First-principles data

Calculations on gaseous Fe(dmbd) (name: (2,3-dimethylbutadiene)iron) with B2GP-PLYP-D3(BJ)//ωB97X-D3(BJ) (remark: not checked against measurements; a ground state's spin is unsure; spin-contaminated; the ion may have a lower form) yield a VDE (anion) of 0.99 eV. Calculations on gaseous Mo(NtBu)(OH)2 (name: (tert-butylimido)dihydroxomolybdenum) with r²SCAN-D4//ωB97X-D3(BJ) (remark: not checked against measurements) yield a VDE (anion) of 0.96 eV. With PBE0-D3(BJ)//ωB97X-D3(BJ), we obtain for gaseous InH3(NMe3) (name: trihydrido(trimethylamine)indium) (remark: not checked against measurements; the ion is at best metastable) a negative-ion vertical detachment energy (ion made up of loosely held fragments) of 1.32 eV. Calculations on gaseous HfCl(OMe)3 (name: chlorotrimethoxohafnium) with r²SCAN-D4//ωB97X-D3(BJ) (remark: not checked against measurements; the ion is at best metastable) yield a VDE (anion) of 1.76 eV. With B2GP-PLYP-D3(BJ)//ωB97X-D3(BJ), we obtain for gaseous c-C5HF7 (name: 1,3,3,4,4,5,5-heptafluorocyclopentene) (remark: not checked against measurements) a VDE (anion) of 1.77 eV. With r²SCAN-D4//ωB97X-D3(BJ), we obtain for gaseous LaBr (name: lanthanum monobromide) (remark: not checked against measurements) a VDE (anion) of 0.96 eV. With B2GP-PLYP-D3(BJ)//ωB97X-D3(BJ), we obtain for gaseous NiMe (name: methylnickel) (remark: not checked against measurements; a ground state's spin is unsure; spin-contaminated; an electronic state is unsure) a VDE (anion) of 0.67 eV. Calculations on gaseous Zr(NMe2) (name: (dimethylamido)zirconium) with CCSD(T)//ωB97X-D3(BJ) (remark: not checked against measurements; not a one-electron transition, so may not be a spectrum's first strong band) yield a VDE (anion) of 0.48 eV.